According to HSE06-D3(BJ)//r2SCAN+rVV10, the etch step (*Si)SiF3 + HF(g) → *SiH + SiF4(g) (HF breaking the last Si-Si back bond; once the site has reacted with 2 F2) on Si(110) with a monolayer of F (one on each outermost Si atom) (1.25 nm² cell) (remark: r2SCAN+rVV10 missed its lab check on barriers; a higher saddle may lie on the way; a lower path may exist; may include the relief of strain in an etched pit) has a reverse barrier from the adsorbed products of 4.36 eV.